amorphous InGaZnO4, Ga atom (neighbours O at 1.79, 1.82, 1.94 and 2.06 Å; nearest metal Ga at 2.90 Å; 2.28 Å from the defect) at an O vacancy (charge +2; the missing O was bonded to 2 Ga and 1 Zn; nearest metals Zn at 1.6 Å, Ga at 2.3 Å, Ga at 2.3 Å, Ga at 2.6 Å and Ga at 3.2 Å) by r²SCAN (remark: such values missed their lab check; a learned potential made the glass) -> ⁷¹Ga C_Q 56.1 MHz, asymmetry parameter of the nuclear quadrupole interaction 0.74